Calculated properties

Q: What does DFT (r2SCAN) give for intermetallic IrCo2Pt3 [P-3m1]?
A: The electronic DOS in a window of about ±0.4 eV centered on the Fermi energy is 1.017 states/eV per atom, the spin polarization near the Fermi level is -33.38 % and the largest atomic spin magnetic moment is 2.080 μ_B.

Task: estimate the DFT (r2SCAN) result for a substitutional O impurity at the N site (O_{N}) in molybdenum nitride MoN [P6_3/mmc] (1 in 16).
Answer: electronic DOS in a window of about ±0.4 eV centered on the Fermi energy 0.423 states/eV per atom

Q: What does PW91 give for Fe [Fm-3m] (remark: doubtful)?
A: The electronic DOS in a window of about ±0.4 eV centered on the Fermi energy is 1.708 states/eV per atom, the isotropic shear modulus μ (Hill approximation) is 136.0 GPa, the Hill-averaged Young's modulus is 355.4 GPa, the elastic tensor component C11 is 416.1 GPa, the elastic tensor component C12 is 250.5 GPa and the elastic tensor component C44 is 189.7 GPa.
Experimentally, Fe (bcc, Im-3m) has a shear modulus of 81.6 GPa. Experimentally, Fe (ferrite (bcc), Im-3m) has a Young's modulus of 211 GPa (293 K, dynamic technique).

Q: What does DFT (r2SCAN) give for Al3InPAs2Sb [Amm2]?
A: The electronic DOS in a window of about ±0.4 eV centered on the Fermi energy is 0.345 states/eV per atom.

Task: estimate the DFT (r2SCAN) result for a substitutional Sb impurity at the Te site (Sb_{Te}) (next to 3 W) in tin tungsten telluride SnWTe4 [P-6m2] (25% Sb).
Answer: electronic DOS in a window of about ±0.4 eV centered on the Fermi energy 0.697 states/eV per atom

Task: estimate the DFT-LDA result for intermetallic TaFe [Pm-3m].
Answer: electronic DOS in a window of about ±0.4 eV centered on the Fermi energy 0.792 states/eV per atom, spin polarization near the Fermi level 54.36 % and largest atomic spin magnetic moment 1.142 μ_B

Q: What does r²SCAN+D3(BJ) give for Ba8Bi2AsP [Amm2]?
A: The electronic DOS in a window of about ±0.4 eV centered on the Fermi energy is 0.534 states/eV per atom.

Task: estimate the DFT (r2SCAN) result for KHg2 [Imma].
Answer: electronic DOS in a window of about ±0.4 eV centered on the Fermi energy 0.460 states/eV per atom

Q: What does DFT (r2SCAN) give for a substitutional Cd impurity at the Ag site (Cd_{Ag}) in L12 Ag3In (1 in 24)?
A: The electronic DOS in a window of about ±0.4 eV centered on the Fermi energy is 0.287 states/eV per atom.

Q: What does rVV10 give for a neutral Mn vacancy (V_{Mn}) (site 2 of 2) in MnSb2Se4 [P-1] (28-atom cell) (remark: not the ground state)?
A: The electronic DOS in a window of about ±0.4 eV centered on the Fermi energy is 0.240 states/eV per atom, the net spin magnetic moment per cell is 13 μ_B and the largest atomic spin magnetic moment is 3.988 μ_B.

Q: What does DFT (PBE) give for a substitutional Ag impurity at the Ru site (Ag_{Ru}) (site 3 of 3) in intermetallic Ru5Pt [P-6m2] (under +1.5% of biaxial strain in the (0001) plane, 1 in 20)?
A: The electronic DOS in a window of about ±0.4 eV centered on the Fermi energy is 1.090 states/eV per atom.

Task: estimate the DFT (PBEsol) result for a neutral Hf-on-Ti antisite (Hf_{Ti}) (site 1 of 2) in ordered Hf0.25Ti0.75N [Cmmm] (32-atom cell).
Answer: electronic DOS in a window of about ±0.4 eV centered on the Fermi energy 0.386 states/eV per atom